Computed values

With DFT-PBEsol, we obtain for intermetallic Mg₆Zn₅In [Imm2, #44] (remark: doubtful: it includes the strain energy of another functional's geometry) an energy of mixing from MgIn and MgZn in the P-6m2 structure of -12.61 meV/atom.